compound & space group & system & functional & result \\
\hline
Al$_{2}$Mg$_{2}$Se$_{5}$ & P-3m1, No. 164 & shear strain of +4.5% between the [1-100] and [0001] directions & r²SCAN+D3(BJ) & conduction-band effective mass 0.21 m_e \\
Hg$_{5}$PbS$_{4}$Se$_{2}$ & P3m1, No. 156 & in the unit cell of PbCd$_{5}$S$_{4}$Se$_{2}$ & r2SCAN & average nearest-neighbor distance 2.598 angstrom; average Hg-site bond length (4 nearest neighbors) 2.581 angstrom \\